Simulation summary

| formula | case | theory | remark | result |
|---|---|---|---|---|
| amorphous In-Ga-Zn oxide (In:Ga:Zn = 1:1:4) | O atom (of a hydroxyl; neighbours Zn at 2.03 Å (which has 4 O), Zn at 2.05 Å (4 O), Zn at 2.10 Å (4 O); H at 1.003 Å; 1.0 Å from the defect) at interstitial H (charge -1; as a hydroxyl; nearest metals Zn at 2.5 Å, Zn at 2.5 Å, Zn at 2.5 Å, Zn at 2.6 Å and Zn at 3.1 Å) | LAK ΔSCF on r²SCAN geometries | a learned potential made the glass; metals trap two of the electrons, and in HSE06 such forms are almost never as stable as charge +1; without the cell's charged background, about 0.2 eV higher per unit of positive charge | O 1s core-level shift (CLS) from the mean O binding energy in the pristine film 1.55 eV |
| reaction 2 NiCp(NO)(g) + SiCl4(g) + 8 H2(g) → Ni2Si(s) + 2 CpH(g) + 4 HCl(g) + 2 NH3(g) + 2 H2O(g) | - | rev-vdW-DF2 | this method missed its lab check, putting depositions too far uphill | reaction energy without zero-point or thermal corrections -5.05 eV; free energy change of the reaction at 200 °C, 1 bar of each gas -4.10 eV; free energy change of the reaction at 300 °C, 1 bar of each gas -4.12 eV; free energy change of the reaction at 400 °C, 1 bar of each gas -4.11 eV |